## vanadium tantalum carbide (VTaC2) in P4mm
rev-vdW-DF2 results
density of electronic states g(E) within roughly 0.4 eV on either side of the Fermi level: 0.468 states/eV per atom

## aluminum carbide (Al3C) in R-3m, Si substituting for Al (12-fold site), 1/21 substitution
GGA-PBEsol results
density of electronic states g(E) within roughly 0.4 eV on either side of the Fermi level: 0.229 states/eV per atom

## FeRu3Ga4 in P4/mmm
GGA-PBEsol results
density of electronic states g(E) within roughly 0.4 eV on either side of the Fermi level: 0.882 states/eV per atom
spin polarisation in the vicinity of the Fermi level: -23.06 %
largest atomic spin magnetic moment: 1.307 μB

## Ru5CuAl6 intermetallic in C2/m, Si substituting for Al (next to 6 Al, 2 Cu and 6 Ru), 1/12 substitution
AM05 results
density of electronic states g(E) within roughly 0.4 eV on either side of the Fermi level: 0.451 states/eV per atom

## magnesium lanthanum nickel silicide (MgLaNi2Si2) in C2/m, Fe substituting for Ni, 1/8 substitution
DFT-LDA results
density of electronic states g(E) within roughly 0.4 eV on either side of the Fermi level: 0.601 states/eV per atom
spin polarisation in the vicinity of the Fermi level: -0.46 %
cell spin magnetic moment: 1.646 μB
largest atomic spin magnetic moment: 1.644 μB

## Mg2ZnGa9 intermetallic in P4/mmm, Sn substituting for Ga (site 3 of 4), 1/18 substitution
GGA-PBEsol results
density of electronic states g(E) within roughly 0.4 eV on either side of the Fermi level: 0.358 states/eV per atom

## vanadium tungsten boride (V3WB8) in P6/mmm
HSE results
density of electronic states g(E) within roughly 0.4 eV on either side of the Fermi level: 0.298 states/eV per atom

## Y6AsN2S2 in C2/m
GGA-PBEsol results
density of electronic states g(E) within roughly 0.4 eV on either side of the Fermi level: 0.369 states/eV per atom
G_VRH: 63.11 GPa
E_VRH: 156.7 GPa
Poisson's ratio (Voigt–Reuss–Hill average): 0.242
isotropic aggregate VP: 5.882 km/s
vt (polycrystal): 3.433 km/s

## Co4Ni intermetallic in I4/m
DFT-LDA results
density of electronic states g(E) within roughly 0.4 eV on either side of the Fermi level: 1.254 states/eV per atom
spin polarisation in the vicinity of the Fermi level: -51.61 %
largest atomic spin magnetic moment: 1.618 μB

## NiCu2Zn3 in P-3m1, neutral Zn vacancy (next to 5 Cu and 3 Ni), 36-atom cell
HSE12s results
density of electronic states g(E) within roughly 0.4 eV on either side of the Fermi level: 0.277 states/eV per atom

## NiAs-type niobium monosulfide
HSE results
density of electronic states g(E) within roughly 0.4 eV on either side of the Fermi level: 0.503 states/eV per atom

## Cu4CdSn3Bi4 intermetallic in P-43m
MS-PBEl results
density of electronic states g(E) within roughly 0.4 eV on either side of the Fermi level: 0.382 states/eV per atom